low-density amorphous structure of InGaZnO₄ at 5.24 grams per cubic centimetre, Ga atom (neighbours O at 1.82, 1.86 and 1.94 Å; H at 1.62 Å; nearest metal Ga at 2.94 Å; 1.62 Å from the defect) at interstitial H (charge -1; as H on metal; nearest metals Ga at 1.6 Å, Zn at 1.8 Å, Ga at 3.0 Å, Zn at 3.2 Å and Ga at 3.3 Å)
functional: LAK on r2SCAN geometries
remark: such values missed their lab check; a learned potential made the glass; usually not the lowest form at this charge
⁷¹Ga quadrupole coupling C_Q (eQV_zz/h): 32.3 MHz
EFG asymmetry parameter η: 0.19